Simulation summary

| compound | system | functional | minimum O-Zr distance between adsorbate O and surface Zr [Å] | largest adsorption-induced change in O-O bond length [Å] |
|---|---|---|---|---|
| O2 adsorbed on hydroxylated monoclinic ZrO2(-111), with 2.3 terminal OH, 2.3 bridging OH and 2.3 H2O per nm² | coverage 0.75 per nm², intact | r2SCAN+rVV10 | 2.83 | 0.000 |